{"formula": "O2 on a one-atom-thick Rh overlayer on Ir(111) with 3/8 ML of O adatoms at sites away from the pair", "xc": "HSE06 (VASP)", "O2 dissociation barrier [eV]": 0.00, "O2 dissociative adsorption energy [eV]": -2.31, "work function before O2 arrives [eV]": 6.37}
{"formula": "O2/Ru(0001) system at 1/4 ML O precoverage", "xc": "PET-MAD (a learned potential)", "O2 dissociation barrier [eV]": 0.00, "O2 dissociative adsorption energy [eV]": -6.54}
{"formula": "O2/Nb(110) system at 1/2 ML O precoverage", "xc": "r²SCAN (our DFT code)", "O2 dissociation barrier [eV]": 0.00, "O2 dissociative adsorption energy [eV]": -8.56, "work function before O2 arrives [eV]": 4.83}
{"formula": "O2 on a one-atom-thick Os overlayer on Pd(111) in the presence of 3/4 ML of O adatoms", "xc": "PET-MAD (a learned potential)", "O2 dissociation barrier [eV]": 0.00, "O2 dissociative adsorption energy [eV]": -4.81}
{"formula": "O2 on a one-atom-thick Ag overlayer on Au(111) in the presence of 1/4 ML of O adatoms", "xc": "PET-MAD (a learned potential)", "O2 dissociation barrier [eV]": 0.66, "O2 dissociative adsorption energy [eV]": -0.162}
{"formula": "O2 on Os(0001) at -2% strain, with oxygen at 3/4 ML", "xc": "BEEF-vdW (VASP)", "O2 dissociation barrier [eV]": 1.1, "O2 dissociative adsorption energy [eV]": -1.57, "work function before O2 arrives [eV]": 6.39}
{"formula": "O2 on Ir(111), with oxygen at 3/8 ML, away from the pair", "xc": "PET-MAD (a learned potential)", "O2 dissociation barrier [eV]": 0.00, "O2 dissociative adsorption energy [eV]": -4.20}
{"formula": "O2 on clean V(110)", "xc": "the mean of r²SCAN and BEEF-vdW", "O2 dissociation barrier [eV]": 0.00, "O2 dissociative adsorption energy [eV]": -10.3, "work function before O2 arrives [eV]": 4.93}